DFT results

Q: What does rev-vdW-DF2 give for the band of the bend of GeH bonded to Ge and two Si (4 modes per cell) at the reacting site after the step H* + H* → H2(g) (with one atom from each of two neighbouring top atoms that aren't dimerised (GeH-H and GeH-H); each site atom also has an outer H) on Si(001)-(2×1):H surface (2.4 nm² per periodic cell) (remark: the product may have lower forms)?
A: The intensity-weighted ⟨ν̃_harm⟩ is 541 1/cm.